Calculations on BaSrSnO4 (Cmcm) with r2SCAN yield a splitting of the top two valence bands of 0.00 eV.
With r2SCAN, we obtain for La2Cu2Ge3 (Cmcm) a C_abs/V of a small sphere in water (400–700 nm) of 12 μm²/μm³ and a C_abs/V of a small sphere in water (700–1350 nm) of 4.8 μm²/μm³.
With r2SCAN+rVV10, we obtain for SrMg₂Br₆ (P3̄1m) a volume per atom of 30 Å³/atom.
Calculations on Rb3LiCe2O6 (C2/m) with r2SCAN yield an electron density-of-states effective mass of 14 m_e, an effective density of states at the conduction band edge at 300 K of 1.3e+21 cm^-3, an energy separation to the next conduction band of 0.03 eV, a m_h* of 4.3 m_e, a valence band DOS mass of 12 m_e and an effective density of states in the valence band at 300 K of 9.9e+20 cm^-3.
With r2SCAN, we obtain for RhPtCu₃ (C2/m) a resistivity × MFP, worst axis of 15.7 ×10⁻¹⁶ Ω m² and a spin polarization of the current of 11 %.
With HSE06, we obtain for KInSnCl₆ (P312) a calculated E_gap of 3.6 eV.
With r2SCAN, we obtain for CaCrH₅ (Pnma) a largest sphere-integrated spin magnetic moment of 2.00 μB and an energy difference E_non-AM − E_AM between the most stable non-altermagnetic and altermagnetic orders of -109 meV per magnetic atom.
Calculations on ponomarevite (K₄Cu₄OCl₁₀) with r2SCAN yield a linear pressure coefficient of E_g of -11.9 meV/GPa, a calculated dE_g/d ln V of 0.20 eV, a calculated hydrostatic deformation potential of the lowest direct gap (dE/d ln V) of 0.20 eV, a volume dependence of the magnetic moment, ∂ln m/∂ln V of 0.09 and a bulk modulus B of 16.5 GPa.